DFT results

r²SCAN gives GaHgSe in No. 156 a net magnetic moment μ of 0.00 Bohr magnetons per atom.

GGA-PBEsol predicts that LiGe in P4/mmm has a net magnetic moment μ of 0.00 Bohr magnetons per atom.

r²SCAN gives CaSr3Si2S8 in No. 1 a dh of 14.2 pC/N, a largest shear piezoelectric strain constant of 26.1 pC/N and a maximum thickness-shear mode (TSM) coupling k² of 9.2 %.

r2SCAN+rVV10 gives InAgS2 in No. 166 a net magnetic moment μ of 0.00 Bohr magnetons per atom.

r²SCAN gives TaVTc2 in Fm-3m a net magnetic moment μ of 0.00 Bohr magnetons per atom.

linear response in PBEsol gives InCu2La2 in No. 127 an electron-phonon mass enhancement parameter λ of 0.61.

r2SCAN+rVV10 gives CuHo2Sb4 in No. 137 a majority-minus-minority spin polarisation of the current of 0.0 %, a square root of the Fermi-surface average of v_F² of 8.74 10⁵ m/s, a minimum directional plasma frequency of 1.60 eV, a ρ0λ of 18.8 10⁻¹⁶ Ω m², a product of bulk resistivity and mean free path along the most favourable axis of 13.1 10⁻¹⁶ Ω m² and a resistivity times electron mean free path along the axis where the product is largest of 129.8 10⁻¹⁶ Ω m².

r2SCAN+D4 gives HfTe in P-6m2 a volume per atom of 23.3 Å³ per atom.

r2SCAN+rVV10 gives Ac4PbBi3 in Pm-3m a volume per atom of 40.4 Å³ per atom.

r2SCAN+D4 gives Mo2BTeSe4 in No. 156 a formation energy of -0.51 eV per atom.

r²SCAN gives VPdS2 in No. 194 a net magnetic moment μ of 0.00 Bohr magnetons per atom.

HSE predicts that BaRb3HTe2 in No. 107 has a theoretical minimum direct band gap of 2.72 eV.

HSE gives Rb2Ti2O5 in C2/m a formation energy of -2.77 eV per atom.

HSE predicts that CaB2C2 in No. 140 has a theoretical minimum direct band gap of 1.68 eV.

r²SCAN predicts that NaBaPdH3 in P63/mmc has a density ρ of 4.64 g/cm3, a formation energy with respect to competing phases of -8 meV atom⁻¹ and a cohesive energy Ec of 2.88 eV per atom.

r²SCAN predicts that BiPbPo in No. 129 (wavelength: 250, thickness: 10) has a lowest principal plasma energy of 4.73 eV, a median-to-maximum ratio of the plasma frequencies along the three principal axes of 0.60, a reflectivity at 250 nm of 47 %, a −Re(ε)/Im(ε) at a wavelength of 250 nm of 0.91, a lightness index L* of 89 and an a* of 3.

BEEF-vdW gives TiZrN in No. 65 (compare: mixture) a formation energy calculated with the BEEF-vdW functional of -1.190 eV per atom, a BEEF-vdW ensemble standard deviation of the formation energy of 0.148 eV per atom, an ensemble spread of the energy of decomposition into competing phases of 4 meV atom⁻¹ and a fraction of ensemble samples in which its formation from the competing phases is energetically favourable of 0.0 %.

GGA-PBEsol gives NdRe4Si2 in Cmmm a formation energy of -0.44 eV per atom.

a learned potential, on a structure that the potential relaxed and DFT didn't predicts that CuRuCsAs2 in No. 119 has a V_MLIP (MLIP-relaxed geometry, not DFT-relaxed) of 23.20 Å³ per atom, an E_f (MLIP energy and geometry, not DFT-relaxed) of -0.282 eV per atom and a machine-learned force field energy above the hull of competing phases (MLFF-optimised geometry, not optimised by DFT) of 117 meV atom⁻¹.

r2SCAN+rVV10 gives Tl3NbSe4 in I-43m a volume per atom of 30.3 Å³ per atom.

PBEsol, on the structure from r2SCAN, of the electrons alone, at long wavelengths predicts that Cs2SbF7 in No. 225 has a PBEsol refractive index of 1.770 and a birefringence Δn calculated with PBEsol of 0.000.

r2SCAN+rVV10 gives Y6B7F6 in No. 38 a formation energy of -2.23 eV per atom.

r2SCAN+U gives LiZnCrF6 in P42nm a formation energy of -2.96 eV per atom.

r2SCAN+rVV10 gives Ba3GeBr2 in No. 71 a width of the photon-energy range with indefinite permittivity of 0.00 eV, a chroma in the L*a*b* color space of 4, a lightness index L* of 57, an a* of -4, a CIELAB b* of 1 and an α_sol (flat surface) of 73 %.

r2SCAN+rVV10 gives Li2CaTeI2 in I4/mmm a formation energy of -1.52 eV per atom.

r2SCAN, for the best-conducting or the mean polarisation predicts that Ti2Mo3S10 in P3m1 has a photon energy at which the interband ε2 reaches 1 for the best-conducting or the mean polarization of 0.79 eV.

r²SCAN gives TiAuAl in P63/mmc a density ρ of 9.20 g/cm3, a formation energy with respect to competing phases of -39 meV atom⁻¹, a cohesive energy Ec of 4.44 eV per atom and a density of states at the Fermi level of 0.56 per eV per atom.

r2SCAN, averaged at 300 K predicts that Sn2Li2O5 in No. 12 has an average effective mass of holes of 3.62 m_0.

GGA-PBEsol predicts that Ba3Al2Ge2 in Immm has a square-wire resistivity ρ (w = 8 nm, T = 300 K) of 55.8 μΩ·cm.

r2SCAN+rVV10 predicts that KSrCeSbO6 in R3 has a density ρ of 5.58 g/cm3, a formation energy with respect to competing phases of 10 meV atom⁻¹ and a cohesive energy Ec of 5.42 eV per atom.

r2SCAN+rVV10 gives palmierite-type Sr3P2O8 a net magnetic moment μ of 0.00 Bohr magnetons per atom.

anisotropic Eliashberg theory in r2SCAN gives ScCu2Tl in Fm-3m a Tc within anisotropic Migdal-Eliashberg theory at the r2SCAN level of 0.0 K.